Calculations on a neutral Ag-on-In antisite (site 1 of 2) in AgIn [P6/mmm] (36-atom cell) with r2SCAN+D3(BJ)-ATM yield a density of states within about 0.4 eV of the Fermi level of 0.333 states/eV per atom.

With DFT-HSE06, we obtain for monoclinic MgS [Cm, No. 8] an electron effective mass of 0.26 electron masses.

With DFT-r2SCAN, we obtain for tetragonal As2Mg2Pt5 [P4/mmm, No. 123] a density of states within about 0.4 eV of the Fermi level of 0.319 states/eV per atom.

Calculations on Cl_N (site 4 of 7) in trigonal N7Nb3Ta2V2 [P3m1, No. 156] (x_Cl = 4.76%) with DFT-r2SCAN (remark: doubtful) yield a net spin moment of the cell of 0.196 μB and a largest spin moment on one atom of 0.061 μB.

Calculations on Sb_Te in orthorhombic Cs2F4OTe [Cmcm, No. 63] (site fraction 1/4) with HLE17 yield a net spin moment of the cell of 1 μB and a largest spin moment on one atom of 0.302 μB.

With DFT-PBEsol, we obtain for V_Ni^{0} (site 1 of 2) in rhombohedral Ni [R-3m, No. 166] (27-atom supercell) (remark: doubtful: it relaxed to a cell whose proportions differ from the given one's by over 8%) a density of states within about 0.4 eV of the Fermi level of 1.571 states/eV per atom, a spin polarisation near the Fermi level of -68.57 %, a net spin moment of the cell of 17.04 μB and a largest spin moment on one atom of 0.710 μB.

Calculations on Ag_Rh in monoclinic Ir4Rh [C2/m, No. 12] (site fraction 1/6) with optPBE-vdW yield a density of states within about 0.4 eV of the Fermi level of 1.032 states/eV per atom.

Calculations on a neutral F vacancy in AgNiSO4F [P-1] (32-atom cell) with DFT-r2SCAN yield a calculated gap between filled and empty levels of 0.113 eV.

With AM05, we obtain for orthorhombic GeMg2N4Ti [Pmn21, No. 31] an electron effective mass of 1.16 electron masses.

With PET-OMat-S (machine-learned potential), we obtain for Zn_Cd^{0} in monoclinic ordered Mg0.25Cd0.25Zn0.5Te [Pm, No. 6] (vs. pure elements, 32 atoms/cell) a formation energy of -0.1 eV.

Calculations on Ni_Ca in monoclinic Al2CaO4 [P21/m, No. 11] (site fraction 1/4) with PBEsol+DMFT yield a largest lasting moment of a d shell in the paramagnet of 1.922 μB and a largest instantaneous moment of a d shell of 1.944 μB.

With DFT-r2SCAN, we obtain for tetragonal Co2PtW [I-4m2, No. 119] a density of states within about 0.4 eV of the Fermi level of 0.625 states/eV per atom, a spin polarisation near the Fermi level of -1.62 % and a largest spin moment on one atom of 1.665 μB.